Calculated properties

According to GGA-PBEsol, CsTlZn2P2 (P-3m1) has a volume of 25.0 Å³ per atom. At the LC-ωPBE level, C4H20Al4Cl2P2O6 (P-1) shows a theoretical bandgap energy of 8.07 eV.